Calculated properties

monoclinic Al2 Bi2 Ga3 Sb3 in #5 by DFT (LDA) → E_mix (ref. Ga3Al2Sb5 and Ga3Al2Bi5, both C2) 4.282 meV/atom